compound & symmetry & case & functional & remark & result \\
\hline
MnPtCoPd & P4mm & - & LDA (VWN) & not the ground state & magnetization M 1.6 μB/atom \\
ZrSe2 & I41/amd & - & r2SCAN+D3(BJ) & - & compression modulus 51 GPa \\
Na$_{4}$ZrCO$_{6}$ & C2 & (010) plane strained biaxially by +3%, remaining dimensions unchanged & PBE0@PBE & - & theoretical E$_{g}$^dir 5.697 eV \\
HfTi2VO8 & P2/m & - & PBEsol & - & cell length a 4.618 Å; unit-cell edge length b 3.002 Å; lattice parameter c 9.253 Å; volumetric mass density 5.866 g/cm^3; mean NN distance 1.952 Å; conventional-cell β 90.09 deg \\